PBEsol predicts that ScHfTi2O4 [P2/m] (remark: without LO-TO splitting) has a highest optical phonon frequency at Γ of 483 cm^-1.

r²SCAN gives FLi6O5P [F-43m] a theoretical direct gap E_g,dir of 6.120 eV.

rVV10 predicts that N2O2Pt [R-3m] (remark: doubtful: it relaxed to a cell whose proportions differ from the given one's by over 8%) has an electron effective mass m* of 3.71 m0.

PET-OMAD-S (machine-learned potential) gives GaN6Sc2Y3 [Cmmm] (remark: without LO-TO splitting) a highest optical phonon frequency at Γ of 563 cm^-1.

DD-r2SCANH gives Au3Bi2CsRb2 [R-3m] a theoretical bandgap of 1.69 eV.

PET-OMat-S (machine-learned potential) predicts that delafossite CoO2Pd [R-3m] (+1.5% uniaxial deformation along [0001]) has a lowest zone-centre optic mode frequency (negative when imaginary) of 155.4 cm^-1.

GW (G0W0@PBEsol) gives SrPdH4 [Immm] a theoretical direct gap E_g,dir of 3.091 eV.

LDA gives COTa2 [P-3m1] a mean density of states in a window of roughly ±0.2 eV centred on E_F of 0.359 states/eV per atom.